compound  space group  system  method  remark  zero-phonon energy for hole capture at a centre of charge 0 [eV]  Franck–Condon shift for hole capture at charge 0 [eV]  avg. phonon energy (h⁺ capture at q = 0) [meV]  S (Huang–Rhys, lower bound) for h⁺ capture at q = 0  classical energy barrier for hole capture by multiphonon emission at charge 0 [eV]  emission peak energy for radiative hole capture in charge state 0 [eV]
ZnSnF6  No. 148  Zn self-interstitial  r²SCAN with HSE06 band edges  further charges may be stable  4.68  1.47  45  32.8  1.74  3.21